Sc3NiAl3Sn2 [P-62m] by r²SCAN => real part ε1 of the complex permittivity for 633 nm light 3.0, imaginary part of the relative permittivity at 633 nm 18
Ge1 La4 Se2 Te1 [P2/m] by r2SCAN+rVV10 => real part ε1 of the complex permittivity for 633 nm light 3.4, imaginary part of the relative permittivity at 633 nm 6.3
intermetallic Pd3Pb [Pm-3m] by r²SCAN => real part ε1 of the complex permittivity for 633 nm light -16, imaginary part of the relative permittivity at 633 nm 36
intermetallic LuNi4Sn [F-43m] by r²SCAN => real part ε1 of the complex permittivity for 633 nm light 4.7, imaginary part of the relative permittivity at 633 nm 19
CaBe2Ge2-type PrNi2As2 by r²SCAN => real part ε1 of the complex permittivity for 633 nm light 2.7, imaginary part of the relative permittivity at 633 nm 17
intermetallic YSc3Zn4 [P4/mmm] by r²SCAN => real part ε1 of the complex permittivity for 633 nm light 0.88, imaginary part of the relative permittivity at 633 nm 18
intermetallic TaCoAl2 [P4/mmm] by r²SCAN => real part ε1 of the complex permittivity for 633 nm light 0.40, imaginary part of the relative permittivity at 633 nm 19
manganese ruthenium rhodium silicide (MnRuRhSi) [F-43m] by r²SCAN => real part ε1 of the complex permittivity for 633 nm light 6.4, imaginary part of the relative permittivity at 633 nm 22
intermetallic Sc2Mg3Ag3 [R3m] by r²SCAN => real part ε1 of the complex permittivity for 633 nm light -4.4, imaginary part of the relative permittivity at 633 nm 11
intermetallic NiCuZn2 [Pmmn] by r²SCAN => real part ε1 of the complex permittivity for 633 nm light -6.4, imaginary part of the relative permittivity at 633 nm 12
intermetallic Mg2Al17 [R-3m] by r²SCAN => real part ε1 of the complex permittivity for 633 nm light -45, imaginary part of the relative permittivity at 633 nm 24
Hf3Pd3Al2 [P63/mcm] by r²SCAN => real part ε1 of the complex permittivity for 633 nm light 8.7, imaginary part of the relative permittivity at 633 nm 22
intermetallic SrPtSn2 [P2_1/m] by r²SCAN => real part ε1 of the complex permittivity for 633 nm light 1.8, imaginary part of the relative permittivity at 633 nm 12
intermetallic ScHfGa6 [P4/mmm] by r²SCAN => real part ε1 of the complex permittivity for 633 nm light -2.2, imaginary part of the relative permittivity at 633 nm 27
intermetallic La2MgPd3Ga4 [P-4m2] by r²SCAN => real part ε1 of the complex permittivity for 633 nm light -7.3, imaginary part of the relative permittivity at 633 nm 13
As1 K1 Rh2 Sb1 [I4mm] by r²SCAN => real part ε1 of the complex permittivity for 633 nm light 11, imaginary part of the relative permittivity at 633 nm 11
Ag5Zn [P-62m] by r²SCAN => real part ε1 of the complex permittivity for 633 nm light -23, imaginary part of the relative permittivity at 633 nm 5.1
intermetallic Ba3Pd2Bi4 [C2/m] by r2SCAN+rVV10 => real part ε1 of the complex permittivity for 633 nm light 2.7, imaginary part of the relative permittivity at 633 nm 12
strontium copper germanide (Sr2Cu5Ge3) [Ibam] by r²SCAN => real part ε1 of the complex permittivity for 633 nm light -7.5, imaginary part of the relative permittivity at 633 nm 13
Pd6 Sb1 Si1 Sr2 [C2/m] by r²SCAN => real part ε1 of the complex permittivity for 633 nm light 0.59, imaginary part of the relative permittivity at 633 nm 17
intermetallic Mg2InGa [P4/mmm] by r²SCAN => real part ε1 of the complex permittivity for 633 nm light -9.1, imaginary part of the relative permittivity at 633 nm 24
C2 N3 O1 Zr6 [C2/m] by r²SCAN => real part ε1 of the complex permittivity for 633 nm light -12, imaginary part of the relative permittivity at 633 nm 6.0
palladium platinum germanide (Pd3Pt3Ge2) [Pmmm] by r²SCAN => real part ε1 of the complex permittivity for 633 nm light 14, imaginary part of the relative permittivity at 633 nm 44
calcium nickel indium germanide (Ca2Ni4InGe3) [P-4m2] by r²SCAN => real part ε1 of the complex permittivity for 633 nm light -6.5, imaginary part of the relative permittivity at 633 nm 14
LaZnSb [P3m1] by r2SCAN+rVV10 => real part ε1 of the complex permittivity for 633 nm light 4.4, imaginary part of the relative permittivity at 633 nm 18
Nb5IrPt4 [P4/mmm] by r²SCAN => real part ε1 of the complex permittivity for 633 nm light -4.4, imaginary part of the relative permittivity at 633 nm 34
intermetallic BaPtAgBi2 [P4/nmm] by r2SCAN+rVV10 => real part ε1 of the complex permittivity for 633 nm light 3.8, imaginary part of the relative permittivity at 633 nm 11
BaAu4Al4 [P42/nmc] by r²SCAN => real part ε1 of the complex permittivity for 633 nm light -8.6, imaginary part of the relative permittivity at 633 nm 17
barium silver silicide (BaAg3Si) [I4mm] by r²SCAN => real part ε1 of the complex permittivity for 633 nm light -0.99, imaginary part of the relative permittivity at 633 nm 22
intermetallic MgAgInGa [R3m] by r²SCAN => real part ε1 of the complex permittivity for 633 nm light -6.0, imaginary part of the relative permittivity at 633 nm 33
intermetallic TiCo2Ga5 [I4/mmm] by r²SCAN => real part ε1 of the complex permittivity for 633 nm light 9.5, imaginary part of the relative permittivity at 633 nm 28
P1 Sb1 Te2 Y4 [P2/m] by r2SCAN+rVV10 => real part ε1 of the complex permittivity for 633 nm light 6.1, imaginary part of the relative permittivity at 633 nm 5.3